Simulation summary

formula  case  functional  remark  core-level N 1s binding energy (from the vacuum level of the adsorbate-free surface, calibrated to one measured line) [eV]  core-level N 1s binding-energy shift (relative to the substrate's own line) [eV]
β-Si3N4(0001) (6.0 NH2/nm², 6.0 NH/nm²)  surface N atom (bonded to 2 Si, and to Al of the adsorbate; 1.4 Å below the adsorbate-free surface's top heavy atom) beside the adsorbed product of the step N-AlEt2* + NH3 → N-AlEt(NH2)* + C2H6 (earlier: AlEt3 monomer binds at N-H and loses Et as C2H6), surface coverage 0.67 nm⁻²  HSE06 ΔSCF on r2SCAN+rVV10 geometries  its lab check passed, but had no case like this; the product may have lower forms  399.97  -0.47